Simulation summary

1. aqueous conversion of [TiF2(OH)3(H2O)]²⁻ (octahedral, doublet) to [TiF2(OH)3]²⁻ (trigonal bipyramidal, doublet), mass-balanced with liquid-phase water: PBE0-D3(BJ)/SMD//B3LYP-D4 with no outer waters (remark: not checked against measurements) standard free energy change ΔG° at 25 °C -22.9 kJ/mol